## ordered Mg<sub>2</sub>Ta<sub>0.5</sub>Nb<sub>0.5</sub>N<sub>3</sub> (C2)
GGA-PBEsol results
transverse speed of sound in a polycrystal: 4.789 km/s
elastic Debye temperature: 723.3 K

## CaGa<sub>2</sub>S<sub>3</sub>Se (P1)
HSE results
transverse speed of sound in a polycrystal: 2.013 km/s
elastic Debye temperature: 228.8 K